DFT results

formula; symmetry; functional; shear modulus μ [GPa]; tensile modulus [GPa]; ν; density ρ [g/cm^3]; bulk modulus [GPa]; AU
K3Na3Nb8O15(PO4)5; R32; r²SCAN; 55.3; 141; 0.27; 3.84; 104; 0.47